[HSE06+D3(BJ)] S4VZr in Cm, No. 8 (remark: without LO-TO splitting): highest phonon wavenumber at q = 0 (without LO–TO splitting) = 407 cm⁻¹
[DFT-r2SCAN] ordered Ge0.125Si0.875 in R3, No. 146: cell volume per atom = 18.6 Å3/atom
[DFT-PBEsol] Ba2Mg3O5 in Immm: polycrystalline shear wave velocity = 3.423 km/s, Debye temperature (elastic) = 469.3 K
[DFT-HSE06] MnNiPdO6 in P312 (remark: doubtful: it includes the strain energy of another functional's geometry): heat of formation = -0.80 eV atom⁻¹
[DFT-PBEsol] BHf2Ru6 in Fm-3m, No. 225: Poisson's ratio (Hill) = 0.322, aggregate compressional wave velocity VP = 5.629 km/s, polycrystalline shear wave velocity = 2.883 km/s, Debye temperature (elastic) = 398.8 K
[PET-MAD-S 1.6+D3(BJ) (machine-learned potential)] S7SeSn3Zr in P3m1, No. 156, [11-20]–[1-100] shear strain: +2.25% (remark: without LO-TO splitting): highest phonon wavenumber at q = 0 (without LO–TO splitting) = 363 cm⁻¹
[DFT-HSE06] FeCo2Pt in P4/mmm: C44 = 120.3 GPa, largest local spin magnetic moment μ_spin = 3.570 Bohr magnetons
[SG4] VSb2 in I4/mcm: electronic DOS in a window of about ±0.2 eV centered on the Fermi energy = 0.815 states/eV per atom